DFT results

DFT-LDA predicts that a sheet of WSe2 has a conduction band minimum below the vacuum level of 3.67 eV.
DFT (PBEsol) gives a sheet of V2MoReSeS7 (on the lattice of W2MoReSeS7) (remark: doubtful) a conduction band minimum below the vacuum level of 5.33 eV.
DFT (PBE) gives a two-dimensional (2D) nanosheet of In1 Te1 a conduction band minimum below the vacuum level of 4.05 eV.
HSE06 hybrid DFT predicts that a two-dimensional (2D) nanosheet of Cl1 Cr1 O1 (+2.4% biaxial strain in its plane) has a conduction band minimum below the vacuum level of 4.45 eV.